{"formula": "Mg3PCl3", "sg": "No. 6", "xc": "PBEsol", "Debye temperature from elastic wave velocities [K]": 222.6}
{"formula": "ordered HfTa0.5Nb0.5C2", "sg": "No. 25", "xc": "HSE06", "ΔE_f [eV/atom]": -0.91}
{"formula": "LaNi3Ag2", "sg": "No. 65", "xc": "MACE-MPA-0 (machine-learned potential)", "ΔE_f [eV/atom]": -0.15}
{"formula": "Sr2AgMg", "sg": "P4/mmm", "xc": "HSE06", "remark": "doubtful", "Fermi velocity averaged over the Fermi surface [10⁵ m/s]": 5.119}
{"formula": "MnSnNi10", "sg": "C2/m", "xc": "SOGGA", "V/N [Å^3/atom]": 11.1}
{"formula": "Hf2MnVPt4", "sg": "No. 65", "xc": "r²SCAN", "min. optical phonon freq. at Γ (imag. as negative) [cm-1]": 74.28}
{"formula": "IrCo7", "sg": "No. 225", "xc": "optB86b-vdW", "ΔE_f [eV/atom]": 0.04}
{"formula": "Nb2Ru6B", "sg": "No. 225", "xc": "SevenNet-0 (machine-learned potential)", "min. optical phonon freq. at Γ (imag. as negative) [cm-1]": 10.83}
{"formula": "AuAlS2", "sg": "P42/m", "xc": "PBEsol", "average electron effective mass [m₀]": 0.51}
{"formula": "CaLaPd6Au4", "sg": "No. 71", "xc": "MACE-MPA-0 (machine-learned potential)", "ΔE_f [eV/atom]": -0.53}
{"formula": "laitakarite (Bi4Se3)", "sg": "R-3m", "xc": "r²SCAN+D3(BJ)-ATM", "calculated energy gap [eV]": 0.00}
{"formula": "ordered TlGaSe1.5Te0.5", "sg": "No. 160", "case": "under biaxial strain of +2.4% in the (0001) plane", "xc": "r²SCAN+D3(BJ)", "remark": "without LO-TO splitting", "top zone-centre optical mode [cm-1]": 275}
{"formula": "CsLiSO4", "sg": "F-43m", "xc": "HSE06", "calculated energy gap [eV]": 7.08}
{"formula": "Zr2NiSi2", "sg": "No. 71", "xc": "r²SCAN", "ΔE_f [eV/atom]": -0.94}
{"formula": "NaLiSe", "sg": "F-43m", "xc": "r²SCAN+D3(BJ)", "ΔE_f [eV/atom]": -1.30}
{"formula": "Ru5Ni", "sg": "No. 187", "case": "fixed Ru5Pt cell", "xc": "HSE06", "calculated energy gap [eV]": 0.00}
{"formula": "Hf2NbBi", "sg": "No. 123", "xc": "AM05", "ΔE_f [eV/atom]": -0.12}
{"formula": "Na2Be2AsP", "sg": "C2/m", "xc": "PBEsol", "remark": "doubtful", "mean clamped-ion dielectric constant": 7.928, "directionally averaged long-wavelength refractive index": 2.816}
{"formula": "NaBa2CsCl6", "sg": "R3", "xc": "PET-MAD-S 1.6+D3(BJ) (machine-learned potential)", "ΔE_f [eV/atom]": -2.62}
{"formula": "Cu3ScIn2O6", "sg": "C2/m", "xc": "LDA", "S-wave velocity of the polycrystalline material [km s⁻¹]": 2.536, "Debye temperature from elastic wave velocities [K]": 363.8}
{"formula": "Ge6SiO8", "sg": "F-43m", "xc": "MACE-MPA-0 (machine-learned potential)", "polycrystalline longitudinal elastic wave velocity v_l [km s⁻¹]": 4.365, "S-wave velocity of the polycrystalline material [km s⁻¹]": 2.292, "Debye temperature from elastic wave velocities [K]": 303.0}
{"formula": "ordered InP0.25As0.25Sb0.5", "sg": "No. 25", "case": "biaxially strained by +1% in the (001) plane, cell otherwise fixed", "xc": "optPBE-vdW", "min. optical phonon freq. at Γ (imag. as negative) [cm-1]": 36.08}
{"formula": "TaNi2Cu", "sg": "No. 119", "xc": "HSE06", "remark": "doubtful: it includes the strain energy of another functional's geometry", "ΔE_f [eV/atom]": -0.08}
{"formula": "Sr3Ag2Mg2P4", "sg": "No. 164", "xc": "CAM-B3LYP", "V/N [Å^3/atom]": 23.6}